Crystal, System, Method, Remark, Result
clean silver (111) surface, "ordered monolayer of the phosphonic acid C18H39O3P (R-PO(OH)2 → RPO3* + H2, R = octadecyl), molecules packed at 3.97 per nm², 2 to a cell", rev-vdW-DF2, this kind of calculation missed its lab check; such tilts were far too large, mean chain tilt from the substrate normal 45 deg
pristine Au(111) surface, "reaction Ti(NMe2)4 → Ti(NMe2)3* + NMe2* (dissociative adsorption), periodic surface cell, 1.16 nm²", RPBE//r2SCAN+rVV10, not checked against measurements, "energy of adsorption before reaction, with negative values for bound states 1.70 eV; reaction energy relative to the separated reactants 2.24 eV; reaction energy relative to the separated reactants, product at the best site found 2.23 eV"